We ran WC on In4HfSn2O12 in P1 (remark: doubtful: it includes the strain energy of another functional's geometry) and found that its mixing energy relative to In4Sn3O12 and In4Hf3O12 in the P1 structure is -3.881 meV per atom.